DFT results

We ran r²SCAN on HSE06 geometries on Se on Si's site next to a vacancy of Si in diamond cubic Si [Fd-3m] (charge 0, spin 1, about C3v symmetry) (remark: the ground state is unsure) and found that its total spin population on the Se atoms is 0.02 electrons and its total spin population on the Si atoms is 1.98 electrons.